DFT results

Task: estimate the PET-MAD-S 1.6 (machine-learned potential) result for Hf7TiMo6 (space group Pm, No. 6).
Answer: cell volume per atom 18.1 Å3/atom

Task: estimate the HSE06 result for SnPtS3Te (space group P3m1, No. 156).
Answer: N(E) within ~0.4 eV of EF 0.281 states/eV per atom

Task: estimate the PBEsol result for a substitutional titanium impurity at the gallium site (site 2 of 2) in CaGa4O7 (space group C2/c, No. 15) (1-in-8 replacement) (remark: doubtful).
Answer: substitution energy -1.79 eV

Q: What does PBEsol give for the (100) facet of CdHg4S2Se3 (space group I-4m2, No. 119) (t_film = 8.5 Å)?
A: The specific surface energy is 0.23 J/m^2.

Task: estimate the HSE06 result for rock-salt HfC (space group Fm-3m).
Answer: N(E) within ~0.4 eV of EF 0.100 states/eV per atom

Q: What does r2SCAN give for a neutral chlorine vacancy defect in Ca2NiTe4O10Cl2 (space group P-1, No. 2) (relative to the pure elements, supercell of 38 atoms)?
A: The defect formation energy is 3.22 eV.

Task: estimate the r2SCAN result for the (11-20) facet of AgCu4Al3 (space group P3m1, No. 156) (t_film = 4.1 Å).
Answer: specific surface energy 1.29 J/m^2

Q: What does r2SCAN give for TlMnAsI6 (space group P312, No. 149)?
A: The maximum site-projected spin moment is 4.618 μB.

Task: estimate the vdW-DF2 result for the (010) facet of Ga2AlPAs2 (space group Imm2, No. 44) (t_film = 7.9 Å) (remark: doubtful: it includes the strain energy of another functional's geometry).
Answer: specific surface energy 0.68 J/m^2

Task: estimate the HISS+SOC result for the (110) surface of TaN (space group I41md) (17.4 Å film).
Answer: computed bandgap energy 0.70 eV
Experimentally, bulk TaN (ε, hexagonal B35) has a band gap of 0 eV (a metal, no gap).

Task: estimate the r²SCAN+D3(BJ) result for a neutral H interstitial in 2H-VSe2 (space group P63/mmc) (24-atom cell).
Answer: total spin magnetic moment of the cell 6.981 μB and maximum site-projected spin moment 1.102 μB

Task: estimate the r2SCAN result for a substitutional palladium impurity at the aluminum site in 2H delafossite AgAlO2 (1-in-8 replacement).
Answer: total spin magnetic moment of the cell 1 μB and maximum site-projected spin moment 0.624 μB

Task: estimate the rVV10 result for a neutral chlorine-on-bromine antisite defect (site 1 of 2) in InClBr2 (space group C2, No. 5) (relative to the pure elements, supercell of 32 atoms).
Answer: defect formation energy -0.24 eV

Q: What does optPBE-vdW give for Co2Ru4Ge2Si (space group Amm2, No. 38)?
A: The cell volume per atom is 13.5 Å3/atom.

Q: What does PBEsol+DMFT give for a substitutional platinum impurity at the copper site in TiCo4Cu (space group F-43m, No. 216) (1-in-4 replacement)?
A: The max. long-lived d moment (PM state) is 0.533 μB and the largest instantaneous d-shell magnetic moment is 1.617 μB.

Q: What does r²SCAN+SOC give for a substitutional cadmium impurity at the zinc site (site 4 of 4) in HgZnSe2 (space group P3m1, No. 156) (1-in-12 replacement) (remark: doubtful: it includes the strain energy of another functional's geometry)?
A: The substitution energy is 0.06 eV.

Q: What does HSE06 give for a substitutional gallium impurity at the zinc site (next to 3 In and 6 La) in LaZnIn (space group P31m, No. 157) (1-in-9 replacement)?
A: The substitution energy is -0.57 eV.

Q: What does PBEsol give for the (10-10) facet of Ti2FeAl3 (space group P63/mmc, No. 194) (t_film = 4.4 Å)?
A: The computed bandgap energy is 0.00 eV.

Task: estimate the r2SCAN result for ZrNiGe (space group Pnma, No. 62).
Answer: computed bandgap energy 0.00 eV

Q: What does HSE06 give for the (100) facet of Ni8SnAs2 (space group P-1, No. 2) (t_film = 8.2 Å) (remark: doubtful: it includes the strain energy of another functional's geometry)?
A: The specific surface energy is 1.48 J/m^2.

Task: estimate the optB88-vdW result for PtSe2 (space group R-3m) (remark: doubtful: the gap is so narrow that the bands may be crossed or inverted).
Answer: computed bandgap energy 0.05 eV
Experimentally, PtSe2 (1T, P-3m1) has a band gap of 0.62 eV (film, bilayer, scanning tunneling spectroscopy).

Q: What does AM05 give for thortveitite (Sc2Si2O7) (space group C2/m) (remark: doubtful: it includes the strain energy of another functional's geometry)?
A: The formation energy is -3.16 eV per atom.

Task: estimate the HSE06 result for a substitutional sulfur impurity at the arsenic site (site 4 of 6) in InAl4BAs6 (space group P3m1, No. 156) (1-in-24 replacement).
Answer: computed maximum bandgap in the neighbourhood of the Fermi energy 0.277 eV and computed energy of the lowest unoccupied state relative to the highest occupied state 0.000 eV

Task: estimate the HSE06 result for a neutral potassium vacancy defect (10-fold site) in K3OBr (space group P4/mbm, No. 127) (relative to the pure elements, supercell of 30 atoms) (remark: doubtful: it includes the strain energy of another functional's geometry).
Answer: defect formation energy 2.13 eV

Task: estimate the MGGAC result for Nb2CSe2 (space group R-3m, No. 166).
Answer: N(E) within ~0.2 eV of EF 0.209 states/eV per atom

Task: estimate the rev-vdW-DF2 result for a substitutional phosphorus impurity at the sulfur site (next to 1 Pt and 2 Sn) in Sn2PtS6 (space group C2/m, No. 12) (1-in-18 replacement).
Answer: substitution energy 1.71 eV

Q: What does r²SCAN+SOC give for CsCl-type LaTl (space group Pm-3m)?
A: The N(E) within ~0.2 eV of EF is 0.780 states/eV per atom and the average Fermi velocity is 3.009 10⁵ m/s.

Q: What does HSEsol give for Co2AlSi2 (space group P-3m1, No. 164)?
A: The N(E) within ~0.4 eV of EF is 0.226 states/eV per atom.

Q: What does PBEsol give for Sc4TaNb3O16 (space group C2, No. 5)?
A: The threshold energy for strong absorption (10 per micrometer) is 3.781 eV, the reflectance R at λ = 589 nm is 18.80 %, the n(589 nm) is 2.531, the imaginary part of the refractive index at 589 nm is 0.000, the n(193 nm) is 1.899 and the imaginary part of the refractive index at 193 nm is 1.637.

Task: estimate the HSE06 result for the (100) facet of YIr2P2 (space group P4/nmm, No. 129) (t_film = 8.2 Å).
Answer: computed bandgap energy 0.00 eV

Task: estimate the HSE06 result for Mg2Pt6B (space group Fm-3m, No. 225).
Answer: N(E) within ~0.4 eV of EF 0.342 states/eV per atom

Task: estimate the PBEsol+DMFT result for VHf2SeS5 (space group Cm).
Answer: max. long-lived d moment (PM state) 1.073 μB, largest instantaneous d-shell magnetic moment 1.936 μB and quasiparticle mass enhancement 2.079